At the r²SCAN level, SrPtO3 (Cmcm) shows a bulk modulus B0 of 163 GPa.